LDA predicts that InAlB2N4 [P3m1] has a wavenumber of the lowest-lying optical phonon at the Brillouin zone centre (negative if imaginary) of 83.37 cm-1.